- ordered MgTe₀.₂₅Se₀.₅S₀.₂₅ (P4̄m2, No. 115), V_Se defect: r2SCAN+rVV10 with HSE06 band edges (remark: further charges may be stable) charge-state transition level (0/2+) referenced to the VBM 1.19 eV, charge-state transition level (0/2+) under the CBM 1.67 eV
- BiSiSe3 (R-3), P on Se's site: r2SCAN+rVV10 with HSE06 band edges charge-state transition level (-/0) referenced to the VBM 0.02 eV, charge-state transition level (-/0) under the CBM 1.28 eV
- Ba₃Hf₂O₇ (I4/mmm, No. 139), Hᵢ defect: hybrid DFT (HSE06) charge-state transition level (-/+) referenced to the VBM 3.35 eV, charge-state transition level (-/+) under the CBM 1.84 eV
- alpha-alumina, C_Al defect: hybrid DFT (HSE06) charge-state transition level (-/0) referenced to the VBM 5.03 eV, charge-state transition level (-/0) under the CBM 3.08 eV